A Si atom (in C4H12NSi; bonded to 2 H and N, and to O of the surface) of reacted SiH2(NEt2)2 (split into C4H12NSi (on O) and C4H10N (on Si)) on dried amorphous SiO2, with strained, exposed Si and 1.4 free OH per nm² (coverage 0.69 per nm²) was studied in PBEsol ΔSCF on r2SCAN+rVV10 geometries (remark: not checked against measurements; one small patch, and a learned potential made the glass; the surface is metastable, as it has a lower form; other products may be lower), where its core-level Si 2p3/2 binding-energy shift (relative to Si bonded to 2 H and 2 N in gaseous SiH2(NEt2)2) equals 1.05 eV. A C atom (in C3H9Si; bonded to 3 H and Si; one of 3 alike) of reacted SiMe3(OMe) (split into C3H9Si (on O) and CH3O (on Hf)) on hydroxylated (-111) face of monoclinic-phase HfO<sub>2</sub> bearing 2.3 terminal and 2.3 bridging OH groups per square nanometer (surface coverage 0.76 nm⁻²) was studied in HSE06 ΔSCF on r2SCAN+rVV10 geometries (remark: not checked against measurements; other products may be lower), where its core-level C 1s binding-energy shift (relative to C bonded to 3 H and Si in gaseous SiMe3(OMe)) equals -0.44 eV. An O atom (bonded to 1 In, 1 Ga and 1 Zn; 3.10 Å from the defect) at interstitial H (charge +1; as a hydroxyl; nearest metals Zn at 2.5 Å, Zn at 2.5 Å, In at 2.8 Å, Zn at 3.4 Å and In at 3.5 Å) in amorphous InGaZnO4 of low density (5.53 g/cm³) was studied in r2SCAN meta-GGA (remark: not checked against measurements; a learned potential made the glass; without the cell's charged background, about 0.2 eV higher per unit of positive charge; with the core hole its sign may differ), where its initial-state O 1s core-level shift (CLS) from the mean O binding energy in the defect-free film equals -0.45 eV and its initial-state contribution to the O 1s binding energy shift, referenced to the same atom with no defect present equals 0.36 eV. A C atom (bonded to 3 H and N; C-N 1.45 Å; one of 2 alike) of intact adsorbed SiMe2(NMe2)2 on (2×2)-O_hcp/Ru(0001) at θ_O = 0.25 (surface coverage 0.99 nm⁻²) was studied in r2SCAN on r2SCAN+rVV10 geometries, where its ground-state q<sub>Bader</sub>(C) equals 0.41 e. The etch step (*Ge)2SiCl2 → the surface without it + SiCl2(g) (SiCl2 leaving; once the site has reacted with 1 Cl2; Ge in place of three of the site's Si neighbours) on Si(100)-(2×1) slab fully Cl-capped at the dimers, one Cl per dimer atom (lateral cell area of 1.18 nm²) was studied in RPBE//r2SCAN+rVV10 (remark: r2SCAN+rVV10 missed its lab check on barriers; includes the strain of a crowded layer; the saddle may be that of another motion), where its activation energy equals 0.01 eV, its reverse barrier height referenced to the adsorbed products equals 0.44 eV and its overall activation barrier including product desorption (maximum energy increase from any state to a subsequent one) equals 0.01 eV. Within PBE0-D3(BJ) on r2SCAN+rVV10 geometries, the reaction Si-N + HBr → Si-Br + H-N of one molecule with one Si-N bond in hydrogenated amorphous silicon carbon nitride (SiCN:H) with 39 at.% H (model composition Si<sub>36</sub>N<sub>22</sub>C<sub>28</sub>H<sub>54</sub>) (for one typical Si–N bond of length 1.77 Å, Si bound to 3 N and 1 C, departing N bound to 3 Si, Si–N–Si angles of 118° and 122° to this bond) (remark: the glass is a bond-switching model; the highest of 2 saddles) is found to have a calculated E<sub>g</sub>(Γ) at the transition state of 5.58 eV. Within rev-vdW-DF2, Al(CH<sub>3</sub>)<sub>2</sub>ClI* decomposition to Al(CH<sub>3</sub>)ClI* + CH<sub>3</sub>* on an Al-terminated γ-TiAl(110) slab (remark: this method missed its lab check) is found to have a forward barrier E<sub>a</sub>,fwd, referenced to the adsorbed reactant of 1.15 eV. Within r2SCAN meta-GGA, an O atom (bonded to 3 In and 1 Zn; to 2 In and 1 Zn without the defect; 3.51 Å from the defect) at interstitial H (charge -1; as H on metal; nearest metals In at 1.9 Å, In at 2.3 Å, Zn at 2.6 Å, Zn at 2.9 Å and In at 3.2 Å) in amorphous In-Zn mixed oxide with a molar In-to-Zn ratio of 5:1 (remark: such values missed their lab check; a learned potential made the glass; usually not the lowest form at this charge) is found to have a C_Q (e²qQ/h) of ¹⁷O of -1.75 MHz and an EFG tensor asymmetry of 0.88.